Calculated properties

Compound	Space group	Case	Functional	Co–P nearest-neighbour bond length for charge 0 [Å]	Co displacement from the ideal lattice site, charge state 0 [Å]	Co–P nearest-neighbour bond length for charge -1 [Å]	Co displacement from the ideal lattice site, charge state -1 [Å]
Ga3AlP4	P-43m	point defect Co_Ga, an ordered alloy	HSE	2.32	0.01	2.33	0.00